crystal & case & functional & remark & infrared intensity per cell, sum of the two in-plane polarizations [km/mol] \\
\hline
amorphous SiO2 with 4.1 OH per nm² & band of the O-H stretch of OH bonded to Si (2 modes per cell) at the reacting site after the step O-H* + O-MoOCl3* → (O)2MoOCl2* + HCl (earlier: MoOCl4 binds at O-H and loses Cl as HCl), 1.5 nm² cell & PBEsol & not checked against measurements; one small patch, and a learned potential made the glass; another conformer than in r2SCAN+rVV10; the product may have lower forms; rough, from few k-points & 160 \\